{"compound": "CaLa2Zn", "space_group": "P4/mmm", "system": "neutral N interstitial, 32-atom cell, from the pure elements", "method": "GGA-PBEsol", "defect formation energy [eV]": -2.7}